r2SCAN ΔSCF on r2SCAN+rVV10 geometries gives a surface Hf atom (bonded to 5 O, and to Cl of the adsorbate; 1.7 Å below the adsorbate-free surface's top heavy atom) beside reacted HCl (split into Cl (on Hf) and H (on O)) on bare non-crystalline HfO2 (adsorption density 0.84 nm⁻²) (remark: its lab check passed, but had no case like this; one small patch, and a learned potential made the glass; its calibration, in a metal, may not carry over; other products may be lower; less sure for a transition metal in a compound) a Hf 4f7/2 binding energy (referenced to the vacuum level of the adsorbate-free surface, calibrated to one measured line) of 22.08 eV. r2SCAN ΔSCF on r2SCAN+rVV10 geometries gives a Hf atom (bonded to 4 N, and to O of the surface) of intact adsorbed Hf(NMe2)4 on AlN(10-10), with one OH on each top Al and one H on each top N (coverage 1.08 per nm²) (remark: its lab check passed, but had no case like this; the surface is metastable, as it has a lower form; its calibration, in a metal, may not carry over; at best metastable, as a reacted form is lower; less sure for a transition metal in a compound) a Hf 4f7/2 binding energy (referenced to the vacuum level of the adsorbate-free surface, calibrated to one measured line) of 19.45 eV.